Computed values

r2SCAN+rVV10 run on SiMeCl3 adsorbed on bare Ir(111), coverage 0.98 per nm², intact (remark: at best metastable, as a reacted form is lower in r2SCAN+rVV10) finished: minimum Cl-Ir distance between adsorbate Cl and surface Ir = 3.01 Å, largest change in Si-Cl bond length on adsorption = 0.016 Å, largest change in Si-C bond length on adsorption = -0.007 Å, largest change in C-H bond length on adsorption = 0.006 Å